r²SCAN run on Fr2Na3I5 (010) surface (No. 12), 7.4 Å thick film finished: surface energy = 0.19 J/m²
PBEsol run on HfTi2V2N5 (110) surface (No. 139), 8.5 Å thick film finished: surface energy = 1.31 J/m²
MS-B86bl run on TaNb2Si6 (001) surface (No. 21), 6.6 Å thick film (remark: doubtful: it includes the strain energy of another functional's geometry) finished: surface energy = 2.36 J/m²
LDA run on CaZrNi2Sb2 (11-20) surface (No. 160), 4.3 Å thick film (remark: doubtful: it includes the strain energy of another functional's geometry) finished: surface energy = 1.41 J/m²
HSE06 run on MgLaYAg (110) surface (No. 99), 10.6 Å thick film (remark: doubtful: it includes the strain energy of another functional's geometry) finished: surface energy = 0.91 J/m²
SevenNet-l3i5 (machine-learned potential) run on Ti3Pd3Ge2Si (10-10) surface (No. 189), 11.3 Å thick film finished: surface energy = 1.59 J/m²
PBEsol run on strontium nitride hydride (Sr2NH) (No. 166), (10-10) face, 5.4 Å thick film finished: surface energy = 0.91 J/m²
WC run on scandium antimonide (ScSb) (No. 194), (11-20) face, 4.1 Å thick film (remark: doubtful: it includes the strain energy of another functional's geometry) finished: surface energy = 0.90 J/m²
LDA run on ScO2 (C2/m), (010) surface, 10.1 Å film (remark: doubtful: it includes the strain energy of another functional's geometry) finished: surface energy = 1.66 J/m²
r²SCAN run on RuRhAlSi (110) surface (No. 216), 10.4 Å thick film finished: surface energy = 1.66 J/m²
MACE-MPA-0 (machine-learned potential) run on InGa2Sb3 (110) surface (No. 36), 4.3 Å thick film finished: surface energy = 0.35 J/m²
r2SCAN+D3(BJ) run on Sc5AuCu4 (P4/mmm), (101) surface, 12.7 Å film finished: surface energy = 1.97 J/m²
MACE-MPA-0 (machine-learned potential) run on Pt8Ge (I4/mmm), (001) surface, 4.0 Å film finished: surface energy = 1.70 J/m²
LDA+U run on Li3SbNi2O6 (010) surface (No. 12), 4.5 Å thick film (remark: doubtful: it includes the strain energy of another functional's geometry) finished: surface energy = 1.78 J/m²
WC run on RbK2Bi (11-20) surface (No. 187), 12.4 Å thick film (remark: doubtful: it includes the strain energy of another functional's geometry) finished: surface energy = 0.28 J/m²
HSE06 run on Ir3Rh (100) surface (No. 139), 5.7 Å thick film (remark: doubtful: it includes the strain energy of another functional's geometry) finished: surface energy = 3.22 J/m²
r2SCAN+rVV10 run on Rb2CrCl4 (I4/mmm), (100) surface, 9.9 Å film (remark: doubtful: it includes the strain energy of another functional's geometry) finished: surface energy = 0.28 J/m²
r2SCAN+SOC run on iridium (Ir), (311) face, 3.5 Å thick film (remark: doubtful: it includes the strain energy of another functional's geometry) finished: surface energy = 2.94 J/m²
r²SCAN run on La2Cu2GeSn (P-6m2), (11-20) surface, 8.8 Å film finished: surface energy = 1.23 J/m²
PBEsol run on LaTlSeTe (11-20) surface (No. 160), 11.2 Å thick film finished: surface energy = 0.57 J/m²
r²SCAN run on MgZn6Ga2 (010) surface (No. 71), 14.9 Å thick film finished: surface energy = 0.94 J/m²
PBEsol run on CeTiGe (100) surface (No. 129), 10.0 Å thick film finished: surface energy = 1.57 J/m²
HSE06 run on Ti4InSiC2 (11-20) surface (No. 187), 7.7 Å thick film (remark: doubtful: it includes the strain energy of another functional's geometry) finished: surface energy = 2.44 J/m²
HSE06 run on MgTi2Nb (110) surface (No. 123), 9.3 Å thick film (remark: doubtful: it includes the strain energy of another functional's geometry) finished: surface energy = 1.83 J/m²